Calculated properties

HSE06 on r²SCAN geometries gives an O atom (bonded to 1 In and 3 Zn; 3.12 Å from the defect) at interstitial H (charge -1; as H on metal; nearest metals Zn at 1.6 Å, In at 1.9 Å, Zn at 2.4 Å, Zn at 3.1 Å and Zn at 3.4 Å) in amorphous In-Zn oxide (In:Zn = 1:3) (remark: such values missed their lab check; a learned potential made the glass; usually not the lowest form at this charge) a nuclear quadrupole coupling constant C_Q of ¹⁷O of -3.97 MHz.
LAK on r²SCAN geometries gives an O atom (bonded to 2 In and 2 Zn; 3.72 Å from the defect) at an O vacancy with one H 4.1 Å away (charge -1; as H on metal; the missing O was bonded to 2 In and 2 Zn; the metals nearest to the vacant site are Zn at 1.6 Å, In at 1.8 Å, In at 2.5 Å, In at 3.1 Å and Zn at 3.3 Å) in amorphous indium zinc oxide with an atomic In:Zn ratio of 1:1 (remark: such values missed their lab check; a learned potential made the glass; metals trap two of the electrons, and in HSE06 such forms are almost never as stable as charge +1) a nuclear quadrupole coupling constant C_Q of ¹⁷O of 2.64 MHz.
r2SCAN predicts that an O atom (bonded to 4 Zn; 3.07 Å from the defect) (the lower in coupling of 2 such) at interstitial H (charge -1; as H on metal; nearest metals Zn at 1.6 Å, Zn at 1.7 Å, Zn at 2.8 Å, Zn at 3.1 Å and Zn at 3.2 Å) in amorphous gallium zinc oxide with an atomic Ga:Zn ratio of 1:5 (remark: such values missed their lab check; a learned potential made the glass; usually not the lowest form at this charge; includes a lasting rearrangement of the glass) has a nuclear quadrupole coupling constant C_Q of ¹⁷O of -1.74 MHz and a quadrupolar asymmetry of 0.72.
HSE06 on r²SCAN geometries gives an O atom (bonded to 1 In and 3 Zn; 3.83 Å from the defect) at interstitial H (charge +1; as a hydroxyl; nearest metals Zn at 2.4 Å, Zn at 2.4 Å, Zn at 2.5 Å, Zn at 2.6 Å and Zn at 2.7 Å) in amorphous indium zinc oxide with an atomic In:Zn ratio of 1:5 (remark: such values missed their lab check; a learned potential made the glass; includes a lasting rearrangement of the glass; the sign means little, as η is near 1) a nuclear quadrupole coupling constant C_Q of ¹⁷O of -2.91 MHz.
r2SCAN predicts that an O atom (bonded to 3 Ga; 3.08 Å from the defect) at an O vacancy with two H 3.5 and 4.1 Å away (charge 0; as two H on metals; the missing O was bonded to 1 In and 2 Ga; the metals nearest to the vacant site are Ga at 2.0 Å, In at 2.0 Å, Ga at 2.3 Å, In at 3.0 Å and In at 3.5 Å) in amorphous In-Ga oxide (In:Ga = 1:2) (remark: such values missed their lab check; a learned potential made the glass) has a nuclear quadrupole coupling constant C_Q of ¹⁷O of 5.28 MHz and a quadrupolar asymmetry of 0.42.
HSE06 on r²SCAN geometries predicts that an O atom (bonded to 3 In and 1 Zn; 2.65 Å from the defect) at an O vacancy with one H 3.4 Å away (charge -1; as H on metal; the missing O was bonded to 2 In, 1 Ga and 1 Zn; the metals nearest to the vacant site are In at 1.5 Å, In at 1.8 Å, In at 2.6 Å, In at 2.8 Å and Ga at 3.4 Å) in non-crystalline In–Ga–Zn oxide with [In]:[Ga]:[Zn] = 2:3:1 (remark: such values missed their lab check; a learned potential made the glass; metals trap two of the electrons, and in HSE06 such forms are almost never as stable as charge +1) has a nuclear quadrupole coupling constant C_Q of ¹⁷O of -3.42 MHz.
r2SCAN gives an O atom (bonded to 1 Ga and 2 Zn at 1.88 to 1.91 Å) in amorphous gallium zinc oxide with an atomic Ga:Zn ratio of 1:2 (non-defective cell, melt-quench realization 5) (remark: such values missed their lab check; a learned potential made the glass) a nuclear quadrupole coupling constant C_Q of ¹⁷O of 4.94 MHz and a quadrupolar asymmetry of 0.29.
LAK on r²SCAN geometries predicts that an O atom (bonded to 1 Ga and 2 Zn; to 1 Ga and 3 Zn without the defect; 2.77 Å from the defect) at an O vacancy holding one H (charge +1; as H on metal; the missing O was bonded to 1 Ga and 3 Zn; nearest metals Zn at 1.7 Å, Zn at 2.0 Å, Ga at 2.1 Å, Zn at 2.9 Å and Ga at 3.4 Å) in amorphous gallium zinc oxide with an atomic Ga:Zn ratio of 1:1 (remark: such values missed their lab check; a learned potential made the glass) has a nuclear quadrupole coupling constant C_Q of ¹⁷O of 2.85 MHz.
LAK on r²SCAN geometries gives an O atom (bonded to 2 In and 1 Zn; 3.24 Å from the defect) at an O vacancy holding two H (charge 0; as two H on metals; the missing O was bonded to 2 In and 2 Zn; nearest metals Zn at 2.1 Å, In at 2.3 Å, In at 2.5 Å, In at 3.0 Å and Zn at 3.3 Å) in amorphous indium zinc oxide with an atomic In:Zn ratio of 2:1 (remark: such values missed their lab check; a learned potential made the glass; includes a lasting rearrangement of the glass) a nuclear quadrupole coupling constant C_Q of ¹⁷O of 5.38 MHz.
r2SCAN predicts that an O atom (bonded to 3 Ga; 3.90 Å from the defect) at an O vacancy holding two H (charge +2; as one H on metal and a hydroxyl; the missing O was bonded to 2 Ga and 1 Zn; nearest metals Ga at 1.8 Å, Ga at 2.1 Å, Zn at 2.5 Å, Ga at 2.9 Å and Ga at 3.1 Å) in amorphous Ga-Zn oxide (Ga:Zn = 5:1) (remark: such values missed their lab check; a learned potential made the glass) has a nuclear quadrupole coupling constant C_Q of ¹⁷O of 5.81 MHz and a quadrupolar asymmetry of 0.10.
LAK on r²SCAN geometries gives an O atom (bonded to 3 In; to 4 In without the defect; 2.52 Å from the defect) at an O vacancy (charge +2; the missing O was bonded to 3 In; nearest metals In at 2.1 Å, In at 2.2 Å, In at 2.5 Å, In at 3.4 Å and In at 3.8 Å) in In2O3 in the amorphous phase (remark: such values missed their lab check; a learned potential made the glass) a nuclear quadrupole coupling constant C_Q of ¹⁷O of 3.89 MHz.
r2SCAN gives an O atom (bonded to 4 In at 2.07 to 2.36 Å) (the lower in coupling of 2 such) in amorphous In-Zn oxide (In:Zn = 5:1) (defect-free, quenched sample 3) (remark: such values missed their lab check; a learned potential made the glass) a nuclear quadrupole coupling constant C_Q of ¹⁷O of 2.13 MHz and a quadrupolar asymmetry of 0.64.